First-principles data

Compound, Space group, Theory, Result, observed
Cu3B7O12, F-43c, r²SCAN+U, density ρ 3.24 g/cm³; energy relative to the most stable decomposition products 60 meV/atom, -
L21 AlMnRh2, -, DFT-r2SCAN, density ρ 8.79 g/cm³; energy relative to the most stable decomposition products -13 meV/atom; E_coh 5.27 eV atom⁻¹; total DOS at the Fermi energy 0.47 per eV per atom, -
ordered In1.5Ga0.5O3, "Pnma, No. 62", DFT-r2SCAN, density ρ 6.82 g/cm³; energy relative to the most stable decomposition products 37 meV/atom; E_coh 4.58 eV atom⁻¹, -
As2Ge3Te6, "P6_3mc, No. 186", rev-vdW-DF2, density ρ 6.16 g/cm³; energy relative to the most stable decomposition products 28 meV/atom, "As2Ge3Te6 (trigonal, R-3m): density = 6.29 g/cm³ (X-ray density)"